Calculated properties

[r2SCAN+rVV10] As₂Se₃ glass, reaction Se-Se + H2O → Se-OH + H-Se of one molecule with one Se-Se bond, at one 2.37 Å bond picked as typical, with the attacked Se bonded to 1 Se and 1 As, and the leaving Se to 1 Se and 1 As at an angle of 101° to the bond, in the product (remark: a learned potential made the glass): attacked-Se Bader charge = 0.30 e, AIM charge on the departing selenium atom = -0.12 e, QTAIM charge of the molecule's O atom = -1.09 e, AIM charge on the hydrogen atom being transferred = -0.04 e
[HSE06-D3(BJ)//r2SCAN+rVV10] H-terminated 4H-SiC(0001̄) (one H per surface C atom), etch step (*Si)CH3 + H(g) → *Si• + CH4(g) (H• breaking the last C-Si back bond, from the C side; once the site has reacted with 2 H2), supercell cross-section 0.98 nm² (remark: this method missed its lab check on barriers; a lower path may exist; may include the relief of strain in an etched pit; on the hexagonally stacked one of this polytype's two terraces; semilocal DFT tends to lower or remove radicals' barriers): reverse barrier from the adsorbed products = 3.00 eV